Formula & Space group & Case & Theory & Volume [Å³/atom] \\
\hline
Zr$_6$CN$_5$ & C2/m & -2% [010] uniaxial strain & r2SCAN & 12.1 \\